## SrV4O10 (Cm)
HSE06 hybrid DFT results
calculated band gap: 1.5 eV

## Fe6 Pd1 Rh1 (No. 65)
r2SCAN meta-GGA results
calculated band gap: 0.0 eV

## Ga2 Rh3 Zr1 (No. 164)
r2SCAN meta-GGA results
calculated band gap: 0.0 eV

## Eu1 S2 Sn1 (No. 14)
HSE06 hybrid DFT results
calculated band gap: 1.4 eV

## As2 Cu1 Sr2 (No. 12)
HSE06 hybrid DFT results
calculated band gap: 0.3 eV

## Bi5 Fe1 O15 Ti3 (No. 4)
HSE06 hybrid DFT results
calculated band gap: 3.4 eV
lab value: Bi5 Fe1 O15 Ti3 (Aurivillius, Cmc21): optical gap = 3.3 eV (direct allowed transition, polycrystalline film, approximate)

## K3SmGa3B12S12I (P6322)
HSE06 hybrid DFT results
remark: 4f levels left out
calculated band gap: 3.5 eV
lab value: optical gap = 2.35 eV (diffuse reflectance)

## Cs2 F12 Na1 Ti3 (No. 166)
HSE06 hybrid DFT results
calculated band gap: 3.2 eV